{"compound": "Ag12In3Au", "space_group": "Im-3m", "method": "PET-OMat-S (machine-learned potential)", "volume per atom [Å³/atom]": 18.7}
{"compound": "SrYAgSe3", "space_group": "P21/m", "method": "HSEsol", "theoretical band-gap energy [eV]": 1.59}
{"compound": "BaPdSbO6", "space_group": "P312", "system": "neutral Pd interstitial, supercell of 27 atoms", "method": "GGA-PBEsol", "density of states N(E) averaged over approximately E_F ± 0.4 eV [states/eV per atom]": 0.109}
{"compound": "WNi4", "space_group": "C2/m", "method": "GGA-PBEsol", "net spin moment [μ_B/atom]": 0.32}